First-principles data

RPBE//r2SCAN+rVV10 gives the reaction Al(acac)* + F* + Sn(acac)2(g) → Al(acac)2* + SnF(acac)(g) at a top Al atom (originally bonded to 3 F and 3 O) on fluorinated alpha-Al2O3(0001), 10.2 F/nm² (surface: rebuilt, cell area: 1.37 nm²) (remark: not checked against measurements; crowded by its periodic images; the starting site has a lower form; the surface has many rebuilt forms, and lower ones may exist) a ΔE of ligand uptake of 0.10 eV.
ωB97M-V//r2SCAN+rVV10 gives the reaction Hf* + F* + Hacac(g) → Hf(acac)* + HF(g) at a top Hf atom (originally bonded to already come out onto the surface, 6.3 Å from its site, and has 6 F) on fluorinated monoclinic HfO2(-111), with 18.3 F per nm² (in a rebuilt form of the surface, 1.31 nm² cell) (remark: not checked against measurements; the surface has many rebuilt forms, and lower ones may exist; the surface is metastable, as it has a lower form) a ΔE of ligand uptake of -1.08 eV.
HSE06-D3(BJ)//r2SCAN+rVV10 predicts that the reaction AlI2* + F* + SiI4(g) → AlI3* + SiFI3(g) at a top Al atom (originally bonded to 5 F) on AlF3 in amorphous form (A = 1.39 nm² per surface cell) (remark: not checked against measurements; a state may be metastable; one site of one small amorphous model) has a ΔE of ligand uptake of 0.79 eV.
RPBE//r2SCAN+rVV10 predicts that the reaction ZrCl* + F* + SiCl4(g) → ZrCl2* + SiFCl3(g) at a top Zr atom (originally bonded to already come out onto the surface, 6.4 Å from its site, and has 6 F) on surface-fluorinated monoclinic ZrO2(-111) (F coverage: 18.0 atoms/nm²) (surface: rebuilt, cell area: 1.33 nm²) (remark: not checked against measurements; the surface has many rebuilt forms, and lower ones may exist; the surface is metastable, as it has a lower form) has a ΔE of ligand uptake of -0.13 eV.
ωB97M-V//r2SCAN+rVV10 predicts that the reaction Ga(CH3COO)* + F* + CH3COOH(g) → Ga(CH3COO)2* + HF(g) at a top Ga atom (originally bonded to 3 F and 2 O) on fluorinated β-Ga2O3(010), with 11.6 F per nm² (1.37 nm² cell) (remark: not checked against measurements; a state may be metastable; the surface is metastable, as it has a lower form) has a ΔE of ligand uptake of -0.70 eV.